Simulation summary

compound; symmetry; case; functional; remark; mean outward relaxation of the nearest neighbours around the defect [angstrom]; maximum host-atom displacement Δr_max [angstrom]
Ba1 Pt1 Zn1; No. 194; neutral platinum vacancy, 24-atom supercell; r²SCAN; -; 0.155; 0.155
Hf1 Mn1 O4; No. 13; neutral oxygen vacancy (next to 1 Hf and 2 Mn), 24-atom supercell; r²SCAN; not the ground state; 0.071; 0.204
Se1 Ta1 Te3 Zr1; No. 156; neutral antisite tellurium on the selenium sublattice, 24-atom supercell; r2SCAN+D3(BJ); -; 0.060; 0.065
Al6 As3 P2 Sb1; No. 156; neutral aluminum vacancy (site 5 of 6), 48-atom supercell; r²SCAN; -; -0.101; 0.164
Al1 Pt1 Sc1; No. 62; neutral antisite scandium on the platinum sublattice, 24-atom supercell; r²SCAN; -; 0.133; 0.633
Ba1 Ca1 Sb1; No. 129; neutral antimony vacancy, 24-atom supercell; r²SCAN; -; 0.018; 0.069
Ag1 Al3 Y2 Zn4; No. 115; neutral zinc vacancy (site 2 of 3), 30-atom supercell; r²SCAN; -; -0.560; 0.562
Cu1 In5 Y1; No. 123; neutral yttrium vacancy, 28-atom supercell; r²SCAN; -; -0.098; 0.107